First-principles data

## CdIn2S4 [Fd-3m]
DFT (r2SCAN) results
theoretical density: 4.80 g cm⁻³
energy relative to competing phases: -35 meV atom⁻¹
cohesive energy: 3.34 eV/atom
experiment: density = 5 g/cm³

## stannite CuZn2InS4 [I-42m]
DFT (r2SCAN) results
theoretical density: 4.46 g cm⁻³
energy relative to competing phases: 5 meV atom⁻¹
cohesive energy: 3.44 eV/atom

## Zr₄Zn₂S [Fd3̄m, No. 227]
DFT (r2SCAN) results
theoretical density: 6.39 g cm⁻³
energy relative to competing phases: 33 meV atom⁻¹
cohesive energy: 4.79 eV/atom
N(EF): 0.72 per eV per atom

## double perovskite Ca₂ZnTeO₆
DFT (r2SCAN) results
theoretical density: 5.22 g cm⁻³
energy relative to competing phases: 35 meV atom⁻¹
cohesive energy: 4.73 eV/atom